DFT results

SrTiO3 (amorphous), reaction Ti-O + H2 → Ti-H + H-O of one molecule with one Ti-O bond, local environment of one typical 1.74 Å bond: 5 O around the attacked Ti, 1 Ti and 3 Sr around the departing O, with angles of 111°, 127° and 142° to the bond at the latter | transition-state theory on r²SCAN+rVV10 (remark: not checked against measurements; a learned potential made the glass; other bonds change too; reducing the cations instead may be far more favourable; includes the molecule's move from another atom, where it may react more easily; the attacked bond doesn't fully break; no tunnelling or back reaction) | base-10 logarithm of the ZPE-inclusive rate prefactor in s⁻¹ at 25 °C: 13.9 | base-10 logarithm of the ZPE-inclusive rate prefactor in s⁻¹ at 400 °C: 13.2 | base-10 logarithm of the ZPE-inclusive rate prefactor in s⁻¹ at 900 °C: 13.0